C in Fd-3m, Be on C's site, charge 0, spin 1, about Cs symmetry by r2SCAN on HSE06 geometries (remark: such values missed their lab check; not corrected for spin contamination; D's sign means little) → zero-field splitting D (spin-spin part only) 1794 MHz, size of the zero-field splitting E (spin-spin part only) 527 MHz
alpha-Al2O3 in R-3c, C on O's site next to Si on Al's site, charge +1, spin 1, about C1 symmetry by DD-PBE0 on HSE06 geometries (remark: such values missed their lab check; not corrected for spin contamination) → zero-field splitting D (spin-spin part only) 21992 MHz, size of the zero-field splitting E (spin-spin part only) 176 MHz
wurtzite AlN in P63mc, B on Al's site next to interstitial N, charge +1, spin 1, about Cs symmetry by HSE06 (remark: such values missed their lab check; the ground state is unsure; not corrected for spin contamination; values under 150 MHz may be the supercell's) → zero-field splitting D (spin-spin part only) 16974 MHz, size of the zero-field splitting E (spin-spin part only) 136 MHz
diamond cubic Si in Fd-3m, Bi on Si's site next to a vacancy of Si, charge -1, spin 1, about C3v symmetry by DD-PBE0 on HSE06 geometries (remark: such values missed their lab check; not corrected for spin contamination) → zero-field splitting D (spin-spin part only) 479 MHz, size of the zero-field splitting E (spin-spin part only) 0.00 MHz
3C-SiC in F-43m, P on Si's site next to a vacancy of Si, 3C polytype, charge 0, spin 3/2, about Cs symmetry by HSE06 (remark: such values missed their lab check; not corrected for spin contamination; values under 150 MHz may be the supercell's) → zero-field splitting D (spin-spin part only) 591 MHz, size of the zero-field splitting E (spin-spin part only) 8 MHz